Simulation summary

| compound | method | remark | log10 k_des (s⁻¹) at 200 °C | log10 k_des (s⁻¹) at 300 °C | log10 k_des (s⁻¹) at 400 °C |
|---|---|---|---|---|---|
| SiH3CH3 on Mo(110) | detailed balance with unit sticking on r2SCAN+rVV10//rev-vdW-DF2 | the same calculation in rev-vdW-DF2 missed its lab check on binding energies; some starts fell apart, so it may be short-lived | -8.0 | -3.7 | -0.8 |